1. Mg2NiSi in P63/mmc: r2SCAN mean density of states in a window of roughly ±0.2 eV centred on EF 0.326 states/eV per atom
2. VCr2 in I4/mmm: SCAN+rVV10 mean density of states in a window of roughly ±0.2 eV centred on EF 0.466 states/eV per atom, ⟨vF⟩ 5.620 10⁵ m/s
3. TiMoC in Pmn21: WC mean density of states in a window of roughly ±0.2 eV centred on EF 0.389 states/eV per atom
4. PdAg3 in P63/mmc: PBEsol+SOC mean density of states in a window of roughly ±0.2 eV centred on EF 0.291 states/eV per atom